crystal & space group & functional & ΔE$_{g}$ (HSE06) at 1% in-plane tensile strain [meV] \\
\hline
Ga$_{2}$Te$_{5}$ & I4/m, no. 87 & HSE06, on r²SCAN+rVV10's cells & 64.4 \\